First-principles data

Within rev-vdW-DF2//r2SCAN+rVV10, tetrakis(dimethylamido)hafnium adsorbed on a full inhibitor layer of pivalic acid (bound by tBuCOOH + OH* → C5H9O2* + H2O; 2.8 per nm²), less one molecule per cell, on amorphous SiO₂ with 4.1 OH per 100 Å² of surface (1.45 nm² cell) (remark: not checked against measurements; one patch of a glass that a learned potential made; the slab has a lower form) is found to have an adsorption energy for molecular (undissociated) adsorption, negative if favourable of -0.85 eV.